Computed values

compound	space group	system	method	remark	¹⁷O C_Q [MHz]
o-hafnium oxide	Pca2_1	defect pair of a vacancy on the O sublattice and Sr incorporated on the Hf sublattice, charge +1, spin 1/2, on the O site with 3 Hf at a mean 2.10 Å, about C1 symmetry, nucleus: O with 3 Hf at 2.12 to 2.16 Å and 1 Sr at 2.72 Å, 2.66 Å from the atom with the most spin	DD-PBE0 on HSE06 geometries	this charge is never the stable one; the electron may be partly the host's own; the sign means little, as η is near 1	1.65